Calculated properties

Cs2Sr2AsBi (P4mm, No. 99), neutral native As interstitial (As_{i}), 24-atom cell
functional: HISS
calculated widest gap near the Fermi level: 0.760 eV
calculated gap between filled and empty levels: 0.760 eV
net spin moment of the cell: 1 μB
largest spin moment on one atom: 0.234 μB

CaZrV2O8 (I-4m2)
functional: SevenNet-l3i5 (machine-learned potential)
elastic constant C44: 38.32 GPa
Poisson's ratio (Hill average): 0.340
longitudinal speed of sound in a polycrystal: 7.100 km/s
transverse speed of sound in a polycrystal: 3.496 km/s
elastic Debye temperature: 495.1 K

NiAu2 (C2/m), (001) surface, 6.7 Å film
functional: HSE06 hybrid DFT
remark: doubtful: it includes the strain energy of another functional's geometry
surface energy: 0.86 J/m²

Ge2Si (P31m, No. 157)
functional: r2SCAN meta-GGA
lattice constant a: 6.818 Å
lattice constant c: 6.493 Å

Hf3Co8Cu (R3m, No. 160), neutral Co vacancy (V_{Co}) (site 4 of 4), 36-atom cell, from the pure elements
functional: r2SCAN meta-GGA
remark: doubtful
defect formation energy: 1.63 eV

RhPt2B (Pmmn), (100) surface, 8.3 Å film
functional: WC
remark: doubtful: the cells may differ in a second way, such as a distortion that only some of them made, so their differences needn't come from the stated change
density of states within about 0.2 eV of the Fermi level: 0.813 states/eV per atom

TaSn2 (I4/mcm, No. 140)
functional: SOGGA
density of states within about 0.4 eV of the Fermi level: 0.561 states/eV per atom

WMo2VTe8 (P1)
functional: r2SCAN+rVV10
lattice constant a: 3.549 Å
lattice constant b: 6.178 Å
lattice constant c: 14.52 Å

ordered Ga0.2Al0.8P0.4Sb0.6 (Imm2, No. 44), neutral Sb vacancy (V_{Sb}) (next to 4 Al), 30-atom cell
functional: SCAN+rVV10
net spin moment of the cell: 1 μB
largest spin moment on one atom: 0.127 μB

Hf6PdIn2 (P-62m, No. 189), Sn substitutional on In (Sn_{In}), 1 in 6
functional: r2SCAN+SOC
remark: doubtful: it includes the strain energy of another functional's geometry
substitution energy: -0.63 eV

LiBrF4 (I-4, No. 82)
functional: r2SCAN meta-GGA
calculated widest gap near the Fermi level: 3.842 eV
calculated gap between filled and empty levels: 3.842 eV

Cu2Si (P-62m, No. 189), neutral Si vacancy (V_{Si}) (site 2 of 2), 27-atom cell
functional: HSE06 hybrid DFT
density of states within about 0.4 eV of the Fermi level: 0.224 states/eV per atom

Pb3Ti2SnO9 (Pmm2, No. 25), neutral Ti vacancy (V_{Ti}), 30-atom cell, from the pure elements
functional: r2SCAN meta-GGA
defect formation energy: 14.05 eV

La5Pd2Au (I4/mcm, No. 140), neutral La vacancy (V_{La}) (14-fold site), 32-atom cell, from the pure elements
functional: vdW-DF-cx
remark: doubtful: it includes the strain energy of another functional's geometry
defect formation energy: 1.61 eV

MnFe3Co2 (010) surface (Cmmm, No. 65), 11.9 Å film
functional: r2SCAN meta-GGA
surface energy: 2.70 J/m²

ordered Sn0.5Ge3.5C (I-4m2, No. 119)
functional: PET-OMAD-S (machine-learned potential)
bulk modulus: 87 GPa